AlNi (Pm-3m), Zr_Ni at the (112) APB, 1/2[11-1] translation across the fault plane by RPBE on r2SCAN geometries (remark: not checked against measurements; the reference site may not be converged; may be too low, as whole planes slid) → ΔE_seg (site adjacent to the fault plane, nearest position, negative = segregation favored) -1.404 eV
Ir (Fm-3m), Zn on Ir's site at the intrinsic stacking fault on (111) by PBEsol on r2SCAN geometries (remark: not checked against measurements) → ΔE_seg (site adjacent to the fault plane, nearest position, negative = segregation favored) -0.310 eV